First-principles data

According to GFN1-xTB (tight binding), InGa2P3 (space group Cmc21) has a mixing energy relative to GaP and InP in the P63mc structure of -132.7 meV/atom.